Q: What does DFT-r2SCAN give for O$_{6}$PdSr$_{4}$ (space group R$\bar{3}$c, #167)?
A: The hole mass (in the ab plane) is 2.3 m_e and the hole mass (along c) is 1.7 m_e.

Q: What does r²SCAN+rVV10 give for Y6RhAs2 (space group P-62m)?
A: The mean Bader basin volume (Y) is 19.3 Å³, the mean Bader basin volume (Rh) is 37.9 Å³ and the mean Bader basin volume (As) is 34.8 Å³.